Computed values

HSE06 on r²SCAN geometries gives a Zn atom (bonded to 4 O; 2.98 Å from the defect) at an O vacancy holding one H (charge +1; as H on metal; the missing O was bonded to 1 Ga and 2 Zn; nearest metals Ga at 1.9 Å, Zn at 2.1 Å, Zn at 2.2 Å, Zn at 3.0 Å and Ga at 3.0 Å) in amorphous InGaZnO4 of low density (5.24 g/cm³) (remark: such values missed their lab check; a learned potential made the glass; includes a lasting rearrangement of the glass) a ⁶⁷Zn quadrupole coupling C_Q (eQV_zz/h) of -14.9 MHz.